Calculated properties

amorphous InGaZnO4 (cooled at 270 K/ps), O atom (of a hydroxyl; neighbours In at 2.12 Å (which has 6 O), In at 2.30 Å (6 O), In at 2.41 Å (4 O); H at 1.022 Å; 1.02 Å from the defect) at interstitial H (charge -1; as a hydroxyl; nearest metals Zn at 2.6 Å, In at 2.7 Å, In at 2.7 Å, In at 2.7 Å and In at 2.9 Å)
functional: r2SCAN
remark: not checked against measurements; a learned potential made the glass; it may ionize in a larger cell; metals trap two of the electrons, and in HSE06 such forms are almost never as stable as charge +1; without the cell's charged background, about 0.2 eV higher per unit of positive charge; with the core hole its sign may differ
initial-state O 1s core-level shift (CLS) from the mean O binding energy in the defect-free film: 0.30 eV
change in the atom's initial-state O 1s binding energy on introducing the defect: 0.90 eV